Calculated properties

| Formula | Symmetry | Theory | Absorption cross section per unit volume of a small sphere in water from 400 to 700 nm [μm²/μm³] | Absorption cross section per unit volume of a small sphere in water from 700 to 1350 nm [μm²/μm³] |
|---|---|---|---|---|
| La2NbIr3Ge4 | #115 | r²SCAN | 16 | 5.8 |
| La2RhIn3 | #25 | r²SCAN | 19 | 6.0 |
| Mg5HfPt6 | #65 | r²SCAN | 19 | 3.6 |
| MnGa2AsO8 | #65 | r2SCAN+U | 5.0 | 5.4 |
| Y2Ti2O5Te2 | #139 | r2SCAN+rVV10 | 6.0 | 1.6 |
| CaCoRuB2 | #119 | r²SCAN | 14 | 8.0 |
| HfTiPd4Al2 | #187 | r²SCAN | 15 | 5.8 |
| ScTi2Cu4 | I4/mmm | r²SCAN | 15 | 4.8 |
| TiIrGa5 | #123 | r²SCAN | 14 | 6.4 |
| CrNiRuGa | F-43m | r²SCAN | 11 | 3.5 |
| Y2PdTe | #63 | r2SCAN+rVV10 | 17 | 10 |
| SrNb7O9 | #123 | r²SCAN | 19 | 6.3 |
| Y3Ni4Ga4 | #71 | r²SCAN | 24 | 4.9 |
| YSc2Ag2 | #63 | r²SCAN | 27 | 8.2 |
| L10 CuAu | - | r²SCAN | 30 | 1.5 |
| BaCuMgSe3 | #63 | r²SCAN | 2.6 | 17 |
| ThNi2P2 | Pnma | r²SCAN | 15 | 6.9 |
| TiNb4Mo | P-3m1 | r²SCAN | 13 | 3.9 |
| Li4Rh2TlIn | P-4m2 | r²SCAN | 28 | 4.8 |
| SrMgGe | P-62m | r²SCAN | 13 | 1.1 |
| BaAg6In12 | #166 | r²SCAN | 9.4 | 1.8 |
| CaLaRh | #166 | r2SCAN+rVV10 | 21 | 7.3 |
| Ta2RhAl3 | P63/mmc | r²SCAN | 14 | 4.7 |
| Ta5MoMn4 | #123 | r²SCAN | 7.7 | 3.1 |